First-principles data

When Ba2CuSb3 (Fmmm) is calculated with r2SCAN+rVV10, the volume-specific absorption cross-section σ_abs/V of a small sphere in H₂O (400–700 nm) is 16 μm²/μm³ and the volume-specific absorption cross-section σ_abs/V of a small sphere in H₂O (700–1350 nm) is 5.0 μm²/μm³.
When La2Ir3AuGe4 (P-4m2) is calculated with r2SCAN, the volume-specific absorption cross-section σ_abs/V of a small sphere in H₂O (400–700 nm) is 20 μm²/μm³ and the volume-specific absorption cross-section σ_abs/V of a small sphere in H₂O (700–1350 nm) is 6.4 μm²/μm³.
We ran r2SCAN on TiNbMoPd (P4mm) and found that its volume-specific absorption cross-section σ_abs/V of a small sphere in H₂O (400–700 nm) is 10 μm²/μm³ and its volume-specific absorption cross-section σ_abs/V of a small sphere in H₂O (700–1350 nm) is 3.7 μm²/μm³.
We ran r2SCAN on Y3RhGa5 (P-62m) and found that its volume-specific absorption cross-section σ_abs/V of a small sphere in H₂O (400–700 nm) is 12 μm²/μm³ and its volume-specific absorption cross-section σ_abs/V of a small sphere in H₂O (700–1350 nm) is 5.1 μm²/μm³.
When SrNi4C2 (Cmmm) is calculated with r2SCAN, the volume-specific absorption cross-section σ_abs/V of a small sphere in H₂O (400–700 nm) is 17 μm²/μm³ and the volume-specific absorption cross-section σ_abs/V of a small sphere in H₂O (700–1350 nm) is 6.4 μm²/μm³.
We ran r2SCAN on HfZr2Ni (Cmcm) and found that its volume-specific absorption cross-section σ_abs/V of a small sphere in H₂O (400–700 nm) is 14 μm²/μm³ and its volume-specific absorption cross-section σ_abs/V of a small sphere in H₂O (700–1350 nm) is 3.7 μm²/μm³.
We ran r2SCAN on La2AgZn4Ga3 (P-4m2) and found that its volume-specific absorption cross-section σ_abs/V of a small sphere in H₂O (400–700 nm) is 16 μm²/μm³ and its volume-specific absorption cross-section σ_abs/V of a small sphere in H₂O (700–1350 nm) is 5.8 μm²/μm³.
When SrNi4Si4 (P42/nmc) is calculated with r2SCAN, the volume-specific absorption cross-section σ_abs/V of a small sphere in H₂O (400–700 nm) is 16 μm²/μm³ and the volume-specific absorption cross-section σ_abs/V of a small sphere in H₂O (700–1350 nm) is 5.8 μm²/μm³.
When Pd5Pt5Cu2 (C2/m) is calculated with r2SCAN, the volume-specific absorption cross-section σ_abs/V of a small sphere in H₂O (400–700 nm) is 14 μm²/μm³ and the volume-specific absorption cross-section σ_abs/V of a small sphere in H₂O (700–1350 nm) is 2.5 μm²/μm³.
We ran r2SCAN on Sc6Ru5Ga (Immm) and found that its volume-specific absorption cross-section σ_abs/V of a small sphere in H₂O (400–700 nm) is 15 μm²/μm³ and its volume-specific absorption cross-section σ_abs/V of a small sphere in H₂O (700–1350 nm) is 6.4 μm²/μm³.
When Ba4SnTeBr2 (P2/m) is calculated with r2SCAN+rVV10, the volume-specific absorption cross-section σ_abs/V of a small sphere in H₂O (400–700 nm) is 13 μm²/μm³ and the volume-specific absorption cross-section σ_abs/V of a small sphere in H₂O (700–1350 nm) is 6.6 μm²/μm³.
We ran r2SCAN on SrCa3Zn4 (P4/mmm) and found that its volume-specific absorption cross-section σ_abs/V of a small sphere in H₂O (400–700 nm) is 33 μm²/μm³ and its volume-specific absorption cross-section σ_abs/V of a small sphere in H₂O (700–1350 nm) is 7.8 μm²/μm³.
When LaAmO4 (R-3m) is calculated with r2SCAN, the volume-specific absorption cross-section σ_abs/V of a small sphere in H₂O (400–700 nm) is 12 μm²/μm³ and the volume-specific absorption cross-section σ_abs/V of a small sphere in H₂O (700–1350 nm) is 7.7 μm²/μm³.
When CaRh2PdC (P4/mmm) is calculated with r2SCAN, the volume-specific absorption cross-section σ_abs/V of a small sphere in H₂O (400–700 nm) is 17 μm²/μm³ and the volume-specific absorption cross-section σ_abs/V of a small sphere in H₂O (700–1350 nm) is 4.4 μm²/μm³.
We ran r2SCAN on LaZnSi (Pmmm) and found that its volume-specific absorption cross-section σ_abs/V of a small sphere in H₂O (400–700 nm) is 14 μm²/μm³ and its volume-specific absorption cross-section σ_abs/V of a small sphere in H₂O (700–1350 nm) is 5.5 μm²/μm³.
When Ca2Au3Ga (Pmm2) is calculated with r2SCAN, the volume-specific absorption cross-section σ_abs/V of a small sphere in H₂O (400–700 nm) is 25 μm²/μm³ and the volume-specific absorption cross-section σ_abs/V of a small sphere in H₂O (700–1350 nm) is 8.6 μm²/μm³.
We ran r2SCAN on ScAuGa (P-62m) and found that its volume-specific absorption cross-section σ_abs/V of a small sphere in H₂O (400–700 nm) is 13 μm²/μm³ and its volume-specific absorption cross-section σ_abs/V of a small sphere in H₂O (700–1350 nm) is 3.1 μm²/μm³.
When Pd2Pt2Zn (Immm) is calculated with r2SCAN, the volume-specific absorption cross-section σ_abs/V of a small sphere in H₂O (400–700 nm) is 15 μm²/μm³ and the volume-specific absorption cross-section σ_abs/V of a small sphere in H₂O (700–1350 nm) is 3.0 μm²/μm³.
We ran r2SCAN on Ca2IrGa2 (C2/c) and found that its volume-specific absorption cross-section σ_abs/V of a small sphere in H₂O (400–700 nm) is 25 μm²/μm³ and its volume-specific absorption cross-section σ_abs/V of a small sphere in H₂O (700–1350 nm) is 8.3 μm²/μm³.
When Nb12RhPt3 (Pmmm) is calculated with r2SCAN, the volume-specific absorption cross-section σ_abs/V of a small sphere in H₂O (400–700 nm) is 9.3 μm²/μm³ and the volume-specific absorption cross-section σ_abs/V of a small sphere in H₂O (700–1350 nm) is 2.8 μm²/μm³.
When CaPd3Al5 (Cmcm) is calculated with r2SCAN, the volume-specific absorption cross-section σ_abs/V of a small sphere in H₂O (400–700 nm) is 26 μm²/μm³ and the volume-specific absorption cross-section σ_abs/V of a small sphere in H₂O (700–1350 nm) is 3.7 μm²/μm³.
We ran r2SCAN on TaRu2Zn (P4/mmm) and found that its volume-specific absorption cross-section σ_abs/V of a small sphere in H₂O (400–700 nm) is 5.9 μm²/μm³ and its volume-specific absorption cross-section σ_abs/V of a small sphere in H₂O (700–1350 nm) is 6.3 μm²/μm³.
We ran r2SCAN on Fe2RhPt (P4/mmm) and found that its volume-specific absorption cross-section σ_abs/V of a small sphere in H₂O (400–700 nm) is 8.3 μm²/μm³ and its volume-specific absorption cross-section σ_abs/V of a small sphere in H₂O (700–1350 nm) is 2.6 μm²/μm³.
When CrFe12Ge3 (Pm-3m) is calculated with r2SCAN, the volume-specific absorption cross-section σ_abs/V of a small sphere in H₂O (400–700 nm) is 15 μm²/μm³ and the volume-specific absorption cross-section σ_abs/V of a small sphere in H₂O (700–1350 nm) is 4.5 μm²/μm³.
We ran r2SCAN on LaAgAsO (P4/nmm) and found that its volume-specific absorption cross-section σ_abs/V of a small sphere in H₂O (400–700 nm) is 3.8 μm²/μm³ and its volume-specific absorption cross-section σ_abs/V of a small sphere in H₂O (700–1350 nm) is 19 μm²/μm³.
When Ca2RhIr3Ge4 (P-4m2) is calculated with r2SCAN, the volume-specific absorption cross-section σ_abs/V of a small sphere in H₂O (400–700 nm) is 21 μm²/μm³ and the volume-specific absorption cross-section σ_abs/V of a small sphere in H₂O (700–1350 nm) is 5.1 μm²/μm³.
When Ag2SnTe3 (Imm2) is calculated with r2SCAN+rVV10, the volume-specific absorption cross-section σ_abs/V of a small sphere in H₂O (400–700 nm) is 8.5 μm²/μm³ and the volume-specific absorption cross-section σ_abs/V of a small sphere in H₂O (700–1350 nm) is 5.2 μm²/μm³.
When Mg2CuAu3 (Cmmm) is calculated with r2SCAN, the volume-specific absorption cross-section σ_abs/V of a small sphere in H₂O (400–700 nm) is 16 μm²/μm³ and the volume-specific absorption cross-section σ_abs/V of a small sphere in H₂O (700–1350 nm) is 2.3 μm²/μm³.
When La4Ag2GaAl (R-3m) is calculated with r2SCAN, the volume-specific absorption cross-section σ_abs/V of a small sphere in H₂O (400–700 nm) is 19 μm²/μm³ and the volume-specific absorption cross-section σ_abs/V of a small sphere in H₂O (700–1350 nm) is 5.4 μm²/μm³.
When Pd3PtSn (Pnma) is calculated with r2SCAN, the volume-specific absorption cross-section σ_abs/V of a small sphere in H₂O (400–700 nm) is 16 μm²/μm³ and the volume-specific absorption cross-section σ_abs/V of a small sphere in H₂O (700–1350 nm) is 3.9 μm²/μm³.
When LuCoGe2 (Cmcm) is calculated with r2SCAN, the volume-specific absorption cross-section σ_abs/V of a small sphere in H₂O (400–700 nm) is 15 μm²/μm³ and the volume-specific absorption cross-section σ_abs/V of a small sphere in H₂O (700–1350 nm) is 8.1 μm²/μm³.
When YPdIn4 (Cmcm) is calculated with r2SCAN, the volume-specific absorption cross-section σ_abs/V of a small sphere in H₂O (400–700 nm) is 12 μm²/μm³ and the volume-specific absorption cross-section σ_abs/V of a small sphere in H₂O (700–1350 nm) is 3.8 μm²/μm³.